Hf3ScTi4Sb4 [I4mm]
functional: MACE-MPA-0 (machine-learned potential)
lowest optical phonon at the zone centre (negative if imaginary): 45.05 cm⁻¹

Cu2GeSTe2 [Imm2], +1.5% strain applied along the [001] axis
functional: PET-OMat-S (machine-learned potential)
lowest optical phonon at the zone centre (negative if imaginary): 52.34 cm⁻¹

BeCdSe2 [Cm]
functional: DFT (r2SCAN)
lowest optical phonon at the zone centre (negative if imaginary): 39.66 cm⁻¹
mean electronic relative permittivity: 6.150
long-wavelength refractive index (mean over directions): 2.480

TaRh3 [P63/mmc]
functional: DFT (r2SCAN)
lowest optical phonon at the zone centre (negative if imaginary): 103.0 cm⁻¹

MoIn2SbO8 [Cmmm]
functional: DFT (PBEsol)
remark: not the ground state
lowest optical phonon at the zone centre (negative if imaginary): 106.5 cm⁻¹

LiNbIrTl [F-43m]
functional: PET-MAD-S 1.6+D3(BJ) (machine-learned potential)
lowest optical phonon at the zone centre (negative if imaginary): 150.7 cm⁻¹
mean lattice thermal conductivity at 300 K: 3.383 W/(m K)
mean lattice thermal conductivity at 300 K with a single isotope of each element: 3.397 W/(m K)

Cd3Zn3S2Te4 [Cm], (001) biaxial strain, ε = +1%
functional: DFT (PBEsol)
lowest optical phonon at the zone centre (negative if imaginary): 22.82 cm⁻¹

Zn2Si [Fm-3m], +2% (001) biaxial strain, out-of-plane dimension fixed
functional: DFT (PBEsol)
lowest optical phonon at the zone centre (negative if imaginary): 125.3 cm⁻¹

Ca2Au4ZnGaIn2 [C222], lattice fixed to that of Ba2Au4ZnGaIn2
functional: MACE-MPA-0 (machine-learned potential)
lowest optical phonon at the zone centre (negative if imaginary): 25.23 cm⁻¹

In2Ga2PAs3 [R3m]
functional: DFT (r2SCAN)
lowest optical phonon at the zone centre (negative if imaginary): 39.98 cm⁻¹

Nb4Ti3Mo2 [P-3m1]
functional: DFT (r2SCAN)
lowest optical phonon at the zone centre (negative if imaginary): 70.83 cm⁻¹

GeSi3 [I-42d], +3% strain applied along the [100] axis
functional: DFT (r2SCAN)
lowest optical phonon at the zone centre (negative if imaginary): 124.2 cm⁻¹

Cu2As [Fm-3m], lattice fixed to that of Rh2As
functional: DFT (r2SCAN)
lowest optical phonon at the zone centre (negative if imaginary): 122.4 cm⁻¹
electron-phonon coupling constant λ: 0.461
electrons' mean free path at 300 K: 7.919 nm

TiTaMo2 [F-43m]
functional: BEEF-vdW
lowest optical phonon at the zone centre (negative if imaginary): 160.5 cm⁻¹

GaSb3N3As [P3m1]
functional: PET-OMAD-S (machine-learned potential)
lowest optical phonon at the zone centre (negative if imaginary): 37.24 cm⁻¹

iron disilicide (FeSi2) [I4/mcm]
functional: PET-OMat-S (machine-learned potential)
remark: not the ground state
lowest optical phonon at the zone centre (negative if imaginary): 171.4 cm⁻¹

cobalt distannide (CoSn2) [Fm-3m], (001) biaxial strain, ε = +0.5%
functional: DFT (r2SCAN)
lowest optical phonon at the zone centre (negative if imaginary): 143.4 cm⁻¹

half-Heusler TaRhSn
functional: DFT (PBEsol)
lowest optical phonon at the zone centre (negative if imaginary): 163.9 cm⁻¹
mean lattice thermal conductivity at 300 K: 18.91 W/(m K)
mean lattice thermal conductivity at 300 K with a single isotope of each element: 19.26 W/(m K)

CoPdSn4 [P4/mmm]
functional: HSE03
lowest optical phonon at the zone centre (negative if imaginary): 76.65 cm⁻¹

Ga4AlAs5 [I-4m2]
functional: hybrid DFT (HSE06)
lowest optical phonon at the zone centre (negative if imaginary): 63.33 cm⁻¹

Sn2PbSi [P-6m2]
functional: DFT (PBEsol)
lowest optical phonon at the zone centre (negative if imaginary): 18.04 cm⁻¹

In3Al2As5 [R3m]
functional: DFT (r2SCAN)
lowest optical phonon at the zone centre (negative if imaginary): 35.32 cm⁻¹

SrSc2ZrO6 [P-3m1]
functional: DFT (r2SCAN)
lowest optical phonon at the zone centre (negative if imaginary): 68.45 cm⁻¹

Au3Cu2Sn [R32]
functional: DFT (PBEsol)
lowest optical phonon at the zone centre (negative if imaginary): 16.77 cm⁻¹